Calculated properties

zinc-blende HgTe
functional: DFT (PBEsol)
bulk elastic modulus: 42 GPa
lab value: bulk modulus 42.3 GPa (zincblende)